amorphous SiO₂ surface bearing 4.1 OH groups per nm², reaction O-H* + (O)2Hf(C5H5)(NMe2)* → (O)3Hf(C5H5)* + HNMe2 (later ligand exchange; following O-H* + HfCp(NMe2)3 → O-Hf(C5H5)(NMe2)2* + HNMe2 and then O-H* + O-Hf(C5H5)(NMe2)2* → (O)2Hf(C5H5)(NMe2)* + HNMe2; the grafted Hf is bonded to two O of the surface), in-plane supercell area 1.45 nm²
functional: r²SCAN+rVV10
remark: one patch of a glass that a learned potential made
zero-point correction to the activation barrier: -0.07 eV

H-covered Si(001)-2×1, reaction GaCH3(g) + H* → GaH(CH3)* (insertion in a surface bond) at a surface Si atom, 2.36 nm² cell
functional: r²SCAN+rVV10
zero-point correction to the barrier height measured from the adsorbed reactants: -0.01 eV
ΔE_ZPE of the TS, referenced to infinitely separated reactants: 0.02 eV
change in zero-point energy upon adsorption, before any reaction: 0.04 eV
zero-point correction to the reaction energy (from the separated reactants to the product): 0.05 eV

Cl-terminated Si(001)-(2×1), reaction H(g) + Cl* → HCl(g) (abstraction by a radical) at a surface Ge atom next to Si, in-plane supercell area 2.36 nm²
functional: r²SCAN+rVV10
ΔZPE‡ (transition state minus adsorbed state): -0.01 eV
ZPE contribution to the saddle-point energy relative to the separated reactants: 0.02 eV
ZPE(adsorbed state before reaction) − ZPE(separated reactants): 0.03 eV
ZPE(separated products) − ZPE(separated reactants): 0.14 eV